Q: What does HSE06 ΔSCF on r2SCAN+rVV10 geometries give for a surface Hf atom (bonded to 3 O and 4 F, and to F of the adsorbate; 2.1 Å below the adsorbate-free surface's top heavy atom) beside intact adsorbed HF on fluorinated monoclinic HfO₂(-111) surface (18.3 F/nm²) (coverage 0.76 per nm²) (remark: its lab check passed, but had no case like this; the surface is metastable, as it has a lower form; its calibration, in a metal, may not carry over; a bond of the surface opens; less sure for a transition metal in a compound)?
A: The Hf 4f7/2 BE (vs. E_vac of the adsorbate-free surface, one-point calibration to experiment) is 25.04 eV.